1. zinc-blende aluminium phosphide (F$\bar{4}$3m), at 6 GPa: GGA-PBEsol (remark: without LO-TO splitting) highest-frequency Γ mode without LO–TO splitting 468 cm-1; vs measured: AlP (zincblende, F-43m) at ambient pressure: zone-centre TO phonon 54.5 meV, or 440 cm⁻¹